GGA-PBEsol run on HgCd3S3Se [P3m1] finished: volume = 26 A^3/atom
LAK run on VMo3P4 [Pmm2], +2% uniaxial strain along [001] finished: average DOS within approximately ±0.2 eV of the Fermi level = 0.528 states/eV per atom
GGA-PBEsol run on VNb2TaO8 [P2/m], -1.5% biaxial strain in the (100) plane, other dimensions held finished: average DOS within approximately ±0.4 eV of the Fermi level = 0.444 states/eV per atom, spin polarization near the Fermi level = 32.92 %, largest on-site spin moment = 1.625 μB, strain energy = 7.633 meV atom⁻¹, mean in-plane stress (negative in compression) = -7.350 GPa
GW (G₀W₀@PBE) run on Na₃VO₄ [I4̄2m], (001) biaxial strain, ε = +2.4% finished: theoretical bandgap = 6.5 eV
PBE+D3(BJ) run on HfZrSnS₆ [P3m1] finished: length of lattice vector a = 3.632 Å, unit cell dimension c = 17.28 Å, theoretical density = 4.885 g/cc, mean distance to the closest neighbouring atom = 2.557 Å, shortest bond length from Hf to its first coordination sphere = 2.543 Å, maximum first-shell bond length around hafnium = 2.543 Å
r²SCAN run on ScInO₃ [R32], (0001) biaxial strain, ε = +2% finished: lattice strain perpendicular to the (0001) planes = -1.920 %
PET-OMat-S+D3(BJ) (machine-learned potential) run on WMoSe₂Te₂ [Imm2], +3% strain applied along the [001] axis finished: strain energy = 7.862 meV atom⁻¹, uniaxial tensile stress (negative in compression) = 3.758 GPa
GGA-PBE run on MgCd₂MnS₄ [Pm], under +5.4% shear between [100] and [001] finished: theoretical bandgap = 1.0 eV